Simulation summary

Ta-Fe-Ni compound TaFeNi2 (P4/mmm, No. 123)
functional: MS1
remark: doubtful: it includes the strain energy of another functional's geometry
formation energy from the elements: -0.2 eV/atom

yttrium rhodium hydride YRhH6 (R-3m, No. 166)
functional: WC
formation energy from the elements: -0.5 eV/atom

FeSi-type CrSi
functional: OFR2
formation energy from the elements: -0.2 eV/atom
measured: formation enthalpy = -15 kcal/mol, or -0.325 eV/atom (298 K)

lanthanum nickel manganese germanide La2Ni3MnGe4 (P-4m2, No. 115)
functional: MS-B86bl
remark: doubtful: it includes the strain energy of another functional's geometry
formation energy from the elements: -0.7 eV/atom

cadmium gallium bismuth oxide Cd2GaBiO6 (R3, No. 146)
functional: DFT-PBEsol
formation energy from the elements: -1.2 eV/atom

MgHg2S2Se (C2, No. 5)
functional: r2SCAN+rVV10
formation energy from the elements: -0.7 eV/atom

ZrTi2Pt2NiGe3 (P1, No. 1), 50% unlike-species pairs, P1 ordering
functional: PET-OMat-S+D3(BJ) (machine-learned potential)
formation energy from the elements: -0.8 eV/atom

Ga5B3N7P (P3m1)
functional: rVV10
formation energy from the elements: -0.3 eV/atom

Ag-Au-Cu-In compound AgAuCu3In (P-3m1, No. 164), 100% unlike-species pairs, P-3m1 ordering
functional: PET-OMat-S (machine-learned potential)
formation energy from the elements: 0.0 eV/atom

MgZn5SiO8 (Immm)
functional: r2SCAN+D3(BJ)
remark: doubtful: it includes the strain energy of another functional's geometry
formation energy from the elements: -2.1 eV/atom

Pb6SSeTe4 (Cm, No. 8)
functional: PET-MAD-S 1.6 (machine-learned potential)
formation energy from the elements: -0.6 eV/atom

BaHfSe3 (Amm2)
functional: RPA@r2SCAN
formation energy from the elements: -1.8 eV/atom

Ti2N2Se (P63/mmc, No. 194)
functional: SevenNet-l3i5 (machine-learned potential)
formation energy from the elements: -1.3 eV/atom

Ag-Cu-Bi compound AgCu3Bi3 (I4mm, No. 107)
functional: MACE-MPA-0 (machine-learned potential)
formation energy from the elements: 0.2 eV/atom

CdSnSTe (P21/m, No. 11)
functional: rMS-RPBEl
remark: doubtful: it includes the strain energy of another functional's geometry
formation energy from the elements: -0.3 eV/atom

Ba2IrRhNb2F2 (P-4m2)
functional: vdW-DF-cx
remark: doubtful: it includes the strain energy of another functional's geometry
formation energy from the elements: -1.2 eV/atom

lanthanum rhodium cadmium germanide La2RhCd4Ge2 (I4/mmm, No. 139)
functional: BEEF-vdW
remark: doubtful: it includes the strain energy of another functional's geometry
formation energy from the elements: -0.4 eV/atom

GeSnC (I41md)
functional: DFT-PBEsol
remark: doubtful: it relaxed to a cell whose proportions differ from the given one's by over 8%
formation energy from the elements: 0.8 eV/atom

W2Ti2S3Te5 (P3m1, No. 156)
functional: optB88-vdW
formation energy from the elements: -0.6 eV/atom

ScGeSbSe4 (R3m, No. 160)
functional: optB86b-vdW
remark: doubtful: it includes the strain energy of another functional's geometry
formation energy from the elements: -0.8 eV/atom

Ta-Pt-Sn compound TaPt6Sn (P4/mmm, No. 123)
functional: DFT-r2SCAN
formation energy from the elements: -0.6 eV/atom

yttrium scandium gold silicide YScAu2Si2 (P3m1, No. 156)
functional: DFT-HSE06
remark: doubtful: it includes the strain energy of another functional's geometry
formation energy from the elements: -0.9 eV/atom

cesium manganese iron oxide CsMnFeO6 (P-31c, No. 163)
functional: MS0
remark: not the ground state; doubtful: it includes the strain energy of another functional's geometry
formation energy from the elements: -1.4 eV/atom

Ti-Mo compound Ti3Mo (Cmcm, No. 63)
functional: DFT (LDA)
remark: doubtful: it includes the strain energy of another functional's geometry
formation energy from the elements: 0.0 eV/atom